DFT results

Formula	Symmetry	Method	Result
Y5ScAl4	P4/mmm	r2SCAN	formation energy per atom -0.3 eV per atom
CaNiZn2	Cmcm	r2SCAN	principal EFG component Vzz at the Ca site 2.64 ×10²¹ V/m²; Ca-site field-gradient asymmetry parameter 0.88; absolute value of eQV_zz/h at the calcium nucleus 2.61 MHz; Ca NQR frequency ν_NQR (highest line) 0.512 MHz; principal EFG component Vzz at the Ni site 2.00 ×10²¹ V/m²; Ni-site field-gradient asymmetry parameter 0.11